DFT results

crystal & space group & case & functional & remark & result \\
\hline
Ba2GaSnAs & P21/m, no. 11 & CB electrons & r2SCAN with spin–orbit coupling & The undoped crystal's own electrons and holes change the coefficient by 10 μV/K or more up to 10¹⁹ per cm³ at 300 K, up to 10²⁰ at 600 K and up to 10²⁰ at 900 K, and the second set's often at heavier doping and lower temperature too. Those values, of which some even have their sign reversed, hang on the gap, and on giving electrons and holes the same relaxation time. r2SCAN usually makes a gap too narrow. HSE06 gives these bands a gap of 0.22 eV & highest power factor over relaxation time (300 K) 14 ×10¹⁰ W/(m K² s); highest power factor over relaxation time (600 K) 26 ×10¹⁰ W/(m K² s); highest power factor over relaxation time (900 K) 32 ×10¹⁰ W/(m K² s) \\
Y3AgSiS7 & P63, no. 173 & - & r2SCAN & - & rms displacement at 298 K (S, c) 0.089 Å; rms displacement at 298 K (S, perpendicular to c) 0.090 Å \\
stannite-type Cu2ZnSiS4 & - & hole carriers & r2SCAN with spin–orbit coupling & - & Seebeck coefficient at 300 K (doping 1e+18 per cm³) 563 μV/K; Seebeck coefficient at 300 K (doping 1e+19 per cm³) 368 μV/K; Seebeck coefficient at 300 K (doping 1e+20 per cm³) 190 μV/K; Seebeck coefficient at 300 K (doping 1e+21 per cm³) 90 μV/K \\
ordered ZnTe0.2Se0.8 & I-4m2, no. 119 & hole carriers & r2SCAN with spin–orbit coupling & - & Seebeck coefficient at 600 K (doping 1e+18 per cm³) 582 μV/K; Seebeck coefficient at 600 K (doping 1e+19 per cm³) 388 μV/K; Seebeck coefficient at 600 K (doping 1e+20 per cm³) 223 μV/K; Seebeck coefficient at 600 K (doping 1e+21 per cm³) 102 μV/K \\
Na2Pd3O4 & Immm, no. 71 & - & r2SCAN & - & formation energy -1.0 eV per atom \\
BaMn2(P2O7)2 & P-1, no. 2 & at a temperature of 600 K & r2SCAN+U & - & lattice thermal conductivity within one 100 nm grain (a) 1.9 W/(m K); lattice thermal conductivity within one 100 nm grain (b) 1.9 W/(m K); lattice thermal conductivity within one 100 nm grain (c) 1.1 W/(m K) \\
anhydrite III (CaSO4) & P6222, no. 180 & - & r2SCAN & - & theoretical least direct gap 6.54 eV \\
Ba6Zn6ZrS14 & I4/mcm, no. 140 & at a temperature of 300 K & r2SCAN+rVV10 & - & lattice thermal conductivity (a) 0.88 W/(m K); lattice thermal conductivity (b) 0.88 W/(m K); lattice thermal conductivity (c) 1.7 W/(m K) \\